Simulation summary

Q: What does PET-OMat-S (machine-learned potential) give for PtCu5Ni (P1)?
A: The transverse speed of sound in a polycrystal is 2.239 km/s and the elastic Debye temperature is 325.0 K.

Task: estimate the PET-OMat-S (machine-learned potential) result for rhombohedral Y₂MnSe₃S (R3̄m).
Answer: transverse speed of sound in a polycrystal 2.047 km/s and elastic Debye temperature 228.6 K

Q: What does PET-OMAD-S (machine-learned potential) give for tetragonal Y₆Cu₂Zn₃Ag (I4mm)?
A: The transverse speed of sound in a polycrystal is 2.211 km/s and the elastic Debye temperature is 264.6 K.

Q: What does r2SCAN give for monoclinic Cd₄SeTe₂S (Pm)?
A: The transverse speed of sound in a polycrystal is 1.650 km/s and the elastic Debye temperature is 175.9 K.

Q: What does PET-OMat-S (machine-learned potential) give for Hf4Ir3RhCo4Ga4 (P-43m)?
A: The transverse speed of sound in a polycrystal is 1.969 km/s and the elastic Debye temperature is 268.1 K.

Task: estimate the PET-OMat-S (machine-learned potential) result for orthorhombic Mn₂CoCu₃Ni₂ (Fmmm).
Answer: transverse speed of sound in a polycrystal 2.830 km/s and elastic Debye temperature 414.0 K

Q: What does MACE-MPA-0 (machine-learned potential) give for RhCuAg7 (Imm2)?
A: The transverse speed of sound in a polycrystal is 1.810 km/s and the elastic Debye temperature is 235.9 K.

Q: What does MACE-MPA-0 (machine-learned potential) give for tetragonal Nb₂Ir₆Al₃Si (I4mm)?
A: The transverse speed of sound in a polycrystal is 2.981 km/s and the elastic Debye temperature is 408.4 K.